Calculated properties

Task: estimate the r2SCAN result for the Σ31 (7-32)[11-2] symmetric tilt grain boundary in CsCl-type RhAl (remark: not checked against measurements).
Answer: work of separation 3.18 J/m²

Q: What does PBEsol give for Sc solute atom at the [1-10]-axis Σ11 symmetric tilt CSL boundary on the (113) plane of fcc Ir (A = 0.86 nm² per solute) (remark: the same calculation in r2SCAN missed its lab check)?
A: The segregation energy from a substitutional site in bulk Ir (negative if bound) (most stable site) is -0.30 eV.

Task: estimate the transition-state theory on ωB97M-V//r2SCAN+rVV10 result for GeCl4 adsorbed on OH-terminated amorphous SiO2 (4.1 OH nm⁻²) (1.45 nm² surface unit cell, gas-phase pressure of 10 Pa) (remark: not checked against measurements; one patch of a glass that a learned potential made; the reference surface relaxed to a lower form; the slab has a lower form).
Answer: log10 of the equilibrium fractional coverage by the intact molecule, ignoring reactions (250 °C) -6.7

Task: estimate the PBEsol (partly with r2SCAN force constants) + T-matrix and Boltzmann transport result for a substitutional Sb impurity at the Al site in cubic AlP (+2 charge state, 1 × 10²⁰ defects per cm³, excluding phonon scattering by free carriers) (remark: the same calculation in r2SCAN missed its lab check on dopants that give free carriers).
Answer: lattice thermal conductivity at 300 K (with only the defect's mass change) 39.1 W/(m K)